First-principles data

Within strained cells' levels (r2SCAN, without spin-orbit coupling), Ge3O3N2 (Cmc21, no. 36) (temperature: 300, bands: hse06, carriers: electrons, doping: 19) is found to have an electron deformation potential of 3.7 eV.
Within strained cells' levels (r2SCAN, without spin-orbit coupling), YAgCu4O8 (I-4) (temperature: 900, bands: hse06, carriers: electrons, doping: 19) is found to have an electron deformation potential of 2.4 eV.
K2AuBi (Cmcm, no. 63) (temperature: 600, bands: hse06, carriers: electrons, doping: 19) was studied in strained cells' levels (r2SCAN, without spin-orbit coupling), where its electron deformation potential equals 1.0 eV.
Within strained cells' levels (r2SCAN, without spin-orbit coupling), NaAg3NiPdO6 (R3c) (temperature: 600, bands: hse06, carriers: electrons, doping: 19) is found to have an electron deformation potential of 3.1 eV.